Simulation summary

ZnInGaO4 (R3m), Ba on In's site | DD-RSH-CAM (remark: a lower state may be missing; this method missed its lab check on levels) | emission width at 300 K (electron capture at charge 0): 0.62 eV
Si0.5Ge0.5(100), with OH on each dimer's Si and H on its Ge, on alternate sides of the row, aniline adsorbed, 1.22 nm² of surface per supercell | HSE06-D3(BJ)//r²SCAN+rVV10 (remark: not checked against measurements; one random arrangement of the alloy) | molecular adsorption energy (negative if bound): -0.83 eV
gaseous RuO3, name: ruthenium trioxide | ωB97M-V//ωB97X-D3(BJ) | change in the cation's energy on relaxing from the neutral's geometry: -0.12 eV | change in the anion's energy on relaxing from the neutral's geometry: -0.34 eV
W4 cluster on Ti(0001), energetically preferred 3D or upright adsorption geometry | DFT (PBEsol) (remark: the program warned about an electronic state; the slab's magnetism may be an artefact) | shortest W-W distance within the cluster: 2.38 Å | shortest distance to a surface Ti atom: 2.49 Å | net Hirshfeld spin moment on the cluster: 0.0 μB | adhesion energy against the free cluster frozen in this shape (positive if bound): 13.84 eV
amorphous In-Ga-Zn-O (In:Ga:Zn = 10:1:1), O atom (bonded to 3 In and 1 Zn; 3.16 Å from the defect) at an O vacancy (charge +2; the missing O was bonded to 3 In; nearest metals In at 2.1 Å, In at 2.3 Å, In at 2.5 Å, In at 2.9 Å and In at 3.4 Å) | LAK on r²SCAN geometries (remark: such values missed their lab check; a learned potential made the glass) | quadrupole coupling C_Q of ¹⁷O: -2.60 MHz
SiF3CH3 adsorbed on Si-terminated tetragonal MoSi2(112) precovered with 14.5 F per nm², 1.24 nm² cell | r²SCAN+rVV10//rev-vdW-DF2 (remark: the same calculation in rev-vdW-DF2 missed its lab check on clean surfaces; the surface itself rearranges; the layer rearranges into a lower form than its reference; an adsorbed state may be short-lived; may include a further rebuilding of the surface) | adsorption energy (negative if bound): -0.52 eV | change in adsorption energy from the clean surface (positive if weaker): -0.18 eV
Ge dangling bond with two Ge and one O back bonds near the Ge(001)/SiO2 interface, 0.6 Å into the Ge from interface 1, total charge 0, reaction: Ge• + H2O → Ge-OH + H | r²SCAN + transition-state theory with a kT/h prefactor (remark: one path at one site in one model; the bonds that change differ from those named; the released atom ends up bonded, not free; not checked against measurements) | log10 of the zero-point-corrected reverse rate per second (at 125 °C): 10.7 | log10 of the zero-point-corrected reverse rate per second (at 400 °C): 11.8
W native oxide, modeled as a-WO3 with 4.1 OH/nm², reaction [C4H10O3P]* + Ru(tmm)(CO)3 → [C4H10O3P]Ru(tmm)(CO)2* + CO (Ru(tmm)(CO)3 = tricarbonyl(trimethylenemethane)ruthenium) at a full inhibitor layer of butylphosphonic acid (bound by BuPO3H2 + OH* → PC4H10O3* + H2O; 1.4 per nm²), less one molecule per cell,, 1.46 nm² of surface per supercell | r²SCAN+rVV10 (remark: an unconfirmed saddle; one patch of a glass that a learned potential made) | Bader charge of the reacting O atom at the transition state: -1.52 e | Bader charge of the reacting Ru atom at the transition state: 0.88 e | Bader charge of the reacting C atom at the transition state: 1.11 e
wurtzite AlN, interstitial lithium atom (Li_i) | HSE06 hybrid DFT | distance from the Li atom to its nearest neighbour, N (charge +1): 1.93 Å
SiI2 adsorbed on Cu(111) | detailed balance with unit sticking on r²SCAN+rVV10//rev-vdW-DF2 (remark: the same calculation in rev-vdW-DF2 missed its lab check on binding energies; some starts fell apart, so it may be short-lived) | log10 of the desorption rate constant in s⁻¹ (200 °C): -12.1 | log10 of the desorption rate constant in s⁻¹ (300 °C): -7.1 | log10 of the desorption rate constant in s⁻¹ (400 °C): -3.6
a-Si3N4 with an areal density of 4.3 per nm² for NH2 and 4.3 per nm² for NH, HfCl4 adsorbed on a full inhibitor layer of hexafluoroacetylacetone (enol) (bound by Hhfac + NH2* → C5HO2F6* + NH3; 1.7 per nm²), less one molecule per cell,, 1.16 nm² surface unit cell, gas-phase pressure of 10 Pa | transition-state theory on HSE06-D3(BJ)//r²SCAN+rVV10 (remark: not checked against measurements; one patch of a glass that a learned potential made; the slab has a lower form; with estimated vibrations) | log10 of the equilibrium fractional coverage by the intact molecule, ignoring reactions (250 °C): 0.0
ZrSi (Cmcm), jump of one host Zr atom into a neighboring Zr vacancy, 3.44 Å jump with fractional vector 0, 0.29, -0.5 | DFT (PBEsol) (remark: not checked against measurements) | energy barrier: 4.85 eV
Al substituting for Mo at the tetragonal MoSi2(110)/Ti-terminated TiN(111) coincidence interface, 0.71 nm² of interface per solute atom, surface cell ratio 4:9, relative rotation 0.1°, residual TiN strain 0.9% / 0.6% | RPBE (remark: not checked against measurements; an idealized interface, with no sites tried inside the TiN) | segregation energy from a substitutional site in bulk MoSi2 (negative if bound) (most stable site): -2.21 eV
cubic TiSrO3 (Pm-3m), interstitial zinc atom (Zn_i) | r2SCAN meta-GGA | Bader charge of the Zn atom (defect charge +2): 1.22 e
Ge(100)-2×1 saturated with one OH and one H per dimer (OH groups aligned on one side of the row), band of the O-H stretch of OH bonded to Ge (4 modes per cell), computational cell 1.3 nm² in area | rev-vdW-DF2 | harmonic wavenumber (intensity-weighted mean): 3623 cm-1
disordered RuO2 layer on Ru(0001), with 3.8 OH per nm² (a model of ruthenium's native oxide), inhibitor layer of bis(dimethylamino)dimethylsilane (bound by SiMe2(NMe2)2 + H* → SiC4H12N* + C2H7N), 1.57 nm² cell, 0.6 molecules per nm² | r²SCAN+rVV10 (remark: one patch of a glass that a learned potential made) | fraction of the surface covered by the molecules' van der Waals spheres: 0.27 | diameter of the widest opening: 7.9 Å | mean height of the molecules' top atoms above the surface: 3.3 Å